Relaxed structures from a DFT study of an ordered alloy with Be on 1 of 8 In sites in InP (F-43m); neutral In7BeP8 cell of symmetry F-43m, in shear on (111) along [11-2]

They can include metastable forms, forms that only their symmetry keeps from distorting, and reference structures, such as a clean host or a free molecule. Many lattices were held, and may come from another functional.

The crystal with its guest (In7BeP8), relaxed in RPBE with its shear strain held at 28% and its other strains free:
{"group": "Cm", "cell": {"a": 13.499, "b": 8.706, "c": 9.318, "beta": 133.27}, "sites": [["Be", "2a", 0.0001, 0, 0.0008], ["In", "2a", 0.4921, 0.5, 0.4916], ["In", "2a", 0.4984, 0, 0.4982], ["In", "2a", 0.499, 0, 0.9986], ["In", "4b", 0.2461, 0.2549, 0.002], ["In", "4b", 0.2462, 0.2552, 0.4894], ["P", "2a", 0.3777, 0, 0.6274], ["P", "2a", 0.3781, 0, 0.1292], ["P", "2a", 0.3915, 0.5, 0.1223], ["P", "2a", 0.3916, 0.5, 0.6613], ["P", "4b", 0.1117, 0.227, 0.112], ["P", "4b", 0.1317, 0.2482, 0.6319]]}

The crystal with its guest (In7BeP8), relaxed in RPBE with its shear strain held at 31.5% and its other strains free:
{"group": "Cm", "cell": {"a": 13.453, "b": 8.734, "c": 9.447, "beta": 134.5}, "sites": [["Be", "2a", 0.4998, 0.5, 0], ["In", "2a", 0.4918, 0.5, 0.4916], ["In", "2a", 0.4974, 0, 0.9972], ["In", "2a", 0.498, 0, 0.498], ["In", "4b", 0.2452, 0.2549, 0.0018], ["In", "4b", 0.2453, 0.2551, 0.4885], ["P", "2a", 0.3787, 0, 0.6278], ["P", "2a", 0.379, 0, 0.1301], ["P", "2a", 0.3927, 0.5, 0.1237], ["P", "2a", 0.3928, 0.5, 0.6617], ["P", "4b", 0.1112, 0.227, 0.1113], ["P", "4b", 0.1332, 0.2482, 0.6333]]}

The crystal with its guest (In7BeP8), relaxed in RPBE with its shear strain held at 35% and its other strains free:
{"group": "Cm", "cell": {"a": 13.375, "b": 8.757, "c": 9.366, "beta": 134.26}, "sites": [["Be", "2a", 0.4997, 0.5, 0.0006], ["In", "2a", 0.0001, 0, 0.5024], ["In", "2a", 0.0002, 0.5, 0.5087], ["In", "2a", 0.0002, 0.5, 0.005], ["In", "4b", 0.243, 0.2548, 0.9988], ["In", "4b", 0.2575, 0.2451, 0.5133], ["P", "2a", 0.2317, 0, 0.3378], ["P", "2a", 0.2484, 0, 0.8683], ["P", "2a", 0.2511, 0.5, 0.3711], ["P", "2a", 0.2681, 0.5, 0.874], ["P", "4b", 0.4998, 0.2481, 0.3647], ["P", "4b", 0.4999, 0.273, 0.8893]]}

The crystal with its guest (In7BeP8), relaxed in RPBE with its shear strain held at 40.25% and its other strains free:
{"group": "Cm", "cell": {"a": 13.233, "b": 8.772, "c": 9.036, "beta": 132.33}, "sites": [["Be", "2a", 0.4976, 0.5, 0.0004], ["In", "2a", 0.0005, 0, 0.5025], ["In", "2a", 0.0006, 0.5, 0.0097], ["In", "2a", 0.0012, 0.5, 0.5106], ["In", "4b", 0.2427, 0.254, 0.001], ["In", "4b", 0.2592, 0.2452, 0.5168], ["P", "2a", 0.2327, 0, 0.3364], ["P", "2a", 0.247, 0, 0.8634], ["P", "2a", 0.2514, 0.5, 0.3685], ["P", "2a", 0.2666, 0.5, 0.8714], ["P", "4b", 0.4995, 0.2734, 0.8903], ["P", "4b", 0.4997, 0.2476, 0.3604]]}

The crystal with its guest (In7BeP8), relaxed in RPBE with its shear strain held at 39.38% and its other strains free:
{"group": "Cm", "cell": {"a": 13.256, "b": 8.771, "c": 9.09, "beta": 132.66}, "sites": [["Be", "2a", 0.4981, 0.5, 0.0004], ["In", "2a", 0.0005, 0, 0.5025], ["In", "2a", 0.0006, 0.5, 0.0088], ["In", "2a", 0.001, 0.5, 0.5102], ["In", "4b", 0.2428, 0.2542, 0.0006], ["In", "4b", 0.2589, 0.2452, 0.5162], ["P", "2a", 0.2325, 0, 0.3366], ["P", "2a", 0.2473, 0, 0.8644], ["P", "2a", 0.2514, 0.5, 0.369], ["P", "2a", 0.2669, 0.5, 0.8719], ["P", "4b", 0.4995, 0.2733, 0.8901], ["P", "4b", 0.4997, 0.2477, 0.3612]]}

The crystal with its guest (In7BeP8), relaxed in RPBE with its shear strain held at 38.5% and its other strains free:
{"group": "Cm", "cell": {"a": 13.282, "b": 8.765, "c": 9.15, "beta": 132.97}, "sites": [["Be", "2a", 0.4941, 0.5, 0.9955], ["In", "2a", 0.0001, 0.5, 0.0084], ["In", "2a", 0.0008, 0, 0.5014], ["In", "2a", 0.0016, 0.5, 0.5111], ["In", "4b", 0.2428, 0.2535, 0.0012], ["In", "4b", 0.2593, 0.2452, 0.5156], ["P", "2a", 0.2338, 0, 0.3379], ["P", "2a", 0.2472, 0, 0.8648], ["P", "2a", 0.2519, 0.5, 0.3691], ["P", "2a", 0.2665, 0.5, 0.8734], ["P", "4b", 0.0005, 0.2527, 0.3618], ["P", "4b", 0.4994, 0.2734, 0.8905]]}
